At the r2SCAN meta-GGA level, monoclinic Sc$_{4}$CTe$_{2}$Se (space group P2/m) shows a mean Bader basin volume V$_{Bader}$ of Sc of 11.4 Å³, a mean Bader basin volume V$_{Bader}$ of C of 21.1 Å³, a mean Bader basin volume V$_{Bader}$ of Te of 35.4 Å³ and a mean Bader basin volume V$_{Bader}$ of Se of 28.5 Å³.
At the r2SCAN+rVV10 level, monoclinic ZnSeBr (space group P2/m) shows a mean Bader basin volume V$_{Bader}$ of Zn of 13.7 Å³, a mean Bader basin volume V$_{Bader}$ of Se of 29.8 Å³ and a mean Bader basin volume V$_{Bader}$ of Br of 34.7 Å³.